With rev-vdW-DF2, we obtain for Al/Ru-terminated RuAl(110) bearing a Me-amd adlayer (1.01 nm² cell, Me-amd: N,N'-dimethylacetamidinate) a Φ at 3.9 adsorbates per nm² of 2.80 eV and a mean Bader charge per adsorbate at 3.9 per nm² of -0.52 e.